Simulation summary

1. Au5Sn (space group R32), indium-for-tin substitution, on 1 of 4 sublattice sites: GGA-PBE (remark: doubtful) density of states within about 0.4 eV of the Fermi level 0.303 states/eV per atom
2. wurtzite AlN: HSE theoretical band gap 5.49 eV; vs experimental value: band gap = 6.2 eV (2H, 300 K)
3. Zn2SeS (space group P-4m2): rev-vdW-DF2 highest zone-centre vibration of the computed cell 292.7 cm⁻¹, energy of mixing from ZnS and ZnSe in the F-43m structure 11.80 meV/atom
4. CsRb3Au4 (space group P4/mmm): PET-MAD-S 1.6 (machine-learned potential) bulk modulus 15 GPa
5. TiW2 (space group Fmmm), (001)-oriented surface, film 20.0 angstroms in thickness: GGA-PBE density of states within about 0.2 eV of the Fermi level 1.025 states/eV per atom
6. SrLiAl (space group P63/mmc): GGA-PBEsol volume 27.6 Å³/atom
7. InGaSe2 (space group C2/m): HSE06@PBE theoretical band gap 1.27 eV
8. SnCdSSe (space group R3m): HSE06@PBE theoretical smallest direct gap 0.817 eV